Simulation summary

According to r²SCAN, a Zn atom (bonded to 4 O; 3.66 Å from the defect) at an O vacancy with one H 4.2 Å away (charge -1; as H on metal; the missing O was bonded to 2 In and 2 Zn; the metals nearest to the vacant site are In at 1.6 Å, Zn at 2.0 Å, Zn at 2.5 Å, In at 3.1 Å and Zn at 3.3 Å) in amorphous In-Zn oxide (In:Zn = 1:2) (remark: not checked against measurements; a learned potential made the glass; it may ionize in a larger cell; metals trap two of the electrons, and in HSE06 such forms are almost never as stable as charge +1; without the cell's charged background, about 0.2 eV higher per unit of positive charge; with the core hole its sign may differ) has an initial-state chemical shift of the Zn 1s binding energy from its mean in the defect-free film of 0.01 eV and a Zn 1s binding energy shift in the initial-state approximation, relative to the same atom without the defect of 0.02 eV.

At the r²SCAN level, a Zn atom (with a share of the trapped electrons; neighbours O at 1.93, 2.08 and 2.13 Å; nearest metal Zn at 2.46 Å; 1.64 Å from the defect) at an O vacancy with one H 2.7 Å away (charge -1; as H on metal; the missing O was bonded to 1 In and 3 Zn; the metals nearest to the vacant site are Zn at 1.6 Å, Zn at 1.8 Å, In at 2.0 Å, Zn at 2.2 Å and Zn at 3.1 Å) in amorphous In-Ga-Zn oxide (In:Ga:Zn = 5:1:6) (remark: not checked against measurements; a learned potential made the glass; it may ionize in a larger cell; metals trap two of the electrons, and in HSE06 such forms are almost never as stable as charge +1; without the cell's charged background, about 0.2 eV higher per unit of positive charge; with the core hole its sign may differ) shows an initial-state chemical shift of the Zn 1s binding energy from its mean in the defect-free film of 0.67 eV and a Zn 1s binding energy shift in the initial-state approximation, relative to the same atom without the defect of 0.54 eV.

According to r²SCAN, a Zn atom (bonded to 4 O; to 3 O without the defect; 3.81 Å from the defect) at interstitial H (charge -1; as a hydroxyl; nearest metals Ga at 2.3 Å, Zn at 2.6 Å, Ga at 2.6 Å, In at 2.8 Å and In at 2.8 Å) in amorphous In-Ga-Zn-O (In:Ga:Zn = 2:1:3) (remark: not checked against measurements; a learned potential made the glass; metals trap two of the electrons, and in HSE06 such forms are almost never as stable as charge +1; includes a lasting rearrangement of the glass; without the cell's charged background, about 0.2 eV higher per unit of positive charge; with the core hole its sign may differ) has an initial-state chemical shift of the Zn 1s binding energy from its mean in the defect-free film of 0.26 eV and a Zn 1s binding energy shift in the initial-state approximation, relative to the same atom without the defect of -0.26 eV.

According to r²SCAN, a Zn atom (bonded to 4 O; 3.65 Å from the defect) at interstitial H (charge +1; as a hydroxyl; nearest metals Zn at 2.4 Å, Zn at 2.4 Å, Zn at 2.5 Å, Zn at 2.6 Å and Zn at 2.8 Å) in amorphous gallium zinc oxide with an atomic Ga:Zn ratio of 1:5 (remark: not checked against measurements; a learned potential made the glass; includes a lasting rearrangement of the glass; without the cell's charged background, about 0.2 eV higher per unit of positive charge; with the core hole its sign may differ) has an initial-state chemical shift of the Zn 1s binding energy from its mean in the defect-free film of 0.00 eV and a Zn 1s binding energy shift in the initial-state approximation, relative to the same atom without the defect of 0.01 eV.

At the r²SCAN level, a Zn atom (bonded to 4 O; 3.68 Å from the defect) at an O vacancy holding two H (charge +2; as one H on metal and a hydroxyl; the missing O was bonded to 2 In and 2 Zn; nearest metals In at 1.9 Å, Zn at 2.1 Å, Zn at 2.2 Å, Ga at 3.1 Å and In at 3.2 Å) in amorphous In-Ga-Zn-O (In:Ga:Zn = 1:1:4) (remark: not checked against measurements; a learned potential made the glass; without the cell's charged background, about 0.2 eV higher per unit of positive charge; with the core hole its sign may differ) shows an initial-state chemical shift of the Zn 1s binding energy from its mean in the defect-free film of 0.05 eV and a Zn 1s binding energy shift in the initial-state approximation, relative to the same atom without the defect of 0.00 eV.

At the r²SCAN level, a Zn atom (bonded to 4 O; 2.57 Å from the defect) at interstitial H (charge -1; as a hydroxyl; nearest metals Zn at 2.6 Å, In at 2.6 Å, In at 2.7 Å, In at 2.8 Å and In at 2.8 Å) in amorphous indium zinc oxide with an atomic In:Zn ratio of 5:1 (remark: not checked against measurements; a learned potential made the glass; it may ionize in a larger cell; metals trap two of the electrons, and in HSE06 such forms are almost never as stable as charge +1; includes a lasting rearrangement of the glass; without the cell's charged background, about 0.2 eV higher per unit of positive charge; with the core hole its sign may differ) shows an initial-state chemical shift of the Zn 1s binding energy from its mean in the defect-free film of -0.04 eV and a Zn 1s binding energy shift in the initial-state approximation, relative to the same atom without the defect of 0.24 eV.

At the r²SCAN level, a Zn atom (neighbours O at 1.93, 1.95, 2.02 and 2.02 Å; nearest metal Zn at 2.77 Å) in amorphous In-Ga-Zn oxide (In:Ga:Zn = 1:3:6) (defect-free, quenched sample 7) (remark: not checked against measurements; a learned potential made the glass) shows an initial-state chemical shift of the Zn 1s binding energy from its mean in the defect-free film of 0.15 eV.

According to r²SCAN, a Zn atom (bonded to 3 O and 1 H; to 4 O without the defect; 1.66 Å from the defect) at an O vacancy with one H 2.2 Å away (charge -1; as H on metal; the missing O was bonded to 2 In and 1 Zn; the metals nearest to the vacant site are Zn at 1.7 Å, In at 1.7 Å, In at 1.9 Å, Zn at 3.1 Å and Zn at 3.5 Å) in amorphous indium zinc oxide with an atomic In:Zn ratio of 1:1 (remark: not checked against measurements; a learned potential made the glass; it may ionize in a larger cell; metals trap two of the electrons, and in HSE06 such forms are almost never as stable as charge +1; without the cell's charged background, about 0.2 eV higher per unit of positive charge; with the core hole its sign may differ) has an initial-state chemical shift of the Zn 1s binding energy from its mean in the defect-free film of 0.59 eV and a Zn 1s binding energy shift in the initial-state approximation, relative to the same atom without the defect of 0.98 eV.

According to r²SCAN, a Zn atom (bonded to 4 O; 2.58 Å from the defect) at interstitial H (charge +1; as a hydroxyl; nearest metals Ga at 2.4 Å, Zn at 2.6 Å, Ga at 3.2 Å, Zn at 3.4 Å and Zn at 3.6 Å) in amorphous gallium zinc oxide with an atomic Ga:Zn ratio of 1:1 (remark: not checked against measurements; a learned potential made the glass; includes a lasting rearrangement of the glass; without the cell's charged background, about 0.2 eV higher per unit of positive charge; with the core hole its sign may differ) has an initial-state chemical shift of the Zn 1s binding energy from its mean in the defect-free film of -0.36 eV and a Zn 1s binding energy shift in the initial-state approximation, relative to the same atom without the defect of 0.15 eV.

According to r²SCAN, a Zn atom (bonded to 4 O; 3.89 Å from the defect) at an O vacancy (charge 0; the missing O was bonded to 3 In and 1 Zn; nearest metals In at 1.8 Å, In at 2.0 Å, Zn at 2.5 Å, In at 2.7 Å and In at 3.5 Å) in amorphous indium zinc oxide with an atomic In:Zn ratio of 1:3 (remark: not checked against measurements; a learned potential made the glass; it may ionize in a larger cell; with the core hole its sign may differ) has an initial-state chemical shift of the Zn 1s binding energy from its mean in the defect-free film of 0.19 eV and a Zn 1s binding energy shift in the initial-state approximation, relative to the same atom without the defect of 0.31 eV.

According to r²SCAN, a Zn atom (bonded to 4 O; 3.87 Å from the defect) at interstitial H (charge +1; as a hydroxyl; nearest metals Zn at 2.4 Å, Zn at 2.5 Å, Ga at 2.6 Å, Zn at 2.7 Å and Ga at 3.4 Å) in amorphous gallium zinc oxide with an atomic Ga:Zn ratio of 1:2 (remark: not checked against measurements; a learned potential made the glass; includes a lasting rearrangement of the glass; without the cell's charged background, about 0.2 eV higher per unit of positive charge; with the core hole its sign may differ) has an initial-state chemical shift of the Zn 1s binding energy from its mean in the defect-free film of 0.28 eV and a Zn 1s binding energy shift in the initial-state approximation, relative to the same atom without the defect of -0.06 eV.

According to r²SCAN, a Zn atom (bonded to 4 O; 2.36 Å from the defect) at interstitial H (charge -1; as a hydroxyl; nearest metals Zn at 2.4 Å, In at 2.7 Å, In at 3.1 Å, Ga at 3.1 Å and Ga at 3.2 Å) in amorphous In-Ga-Zn-O (In:Ga:Zn = 4:1:1) (remark: not checked against measurements; a learned potential made the glass; it may ionize in a larger cell; metals trap two of the electrons, and in HSE06 such forms are almost never as stable as charge +1; includes a lasting rearrangement of the glass; without the cell's charged background, about 0.2 eV higher per unit of positive charge; with the core hole its sign may differ) has an initial-state chemical shift of the Zn 1s binding energy from its mean in the defect-free film of -0.09 eV and a Zn 1s binding energy shift in the initial-state approximation, relative to the same atom without the defect of 0.23 eV.